Simulation summary

- kutnahorite (CaMnC2O6), with the lattice vectors of CaMgC2O6: AM05+U net moment 0.50 μB per atom
- HfVO4 [P2_1], under biaxial strain of +3% in the (010) plane: DFT-r2SCAN net moment 0.17 μB per atom
- Cd2MnS3 [Imm2], +2.25% uniaxial strain parallel to [010]: LDA+U net moment 0.83 μB per atom
- CuCrOS [Pm]: DFT-PBEsol net moment 0.00 μB per atom
- Li2OsFeN6 [R-3], at 8 GPa: optB86b-vdW net moment 0.02 μB per atom
- CoSn [P6_3/mmc]: optB88-vdW net moment 0.37 μB per atom
- B2 AgGd: DFT (LDA) net moment 3.55 μB per atom
- AuCuV2Te4 [P-6m2]: DFT-PBE net moment 0.52 μB per atom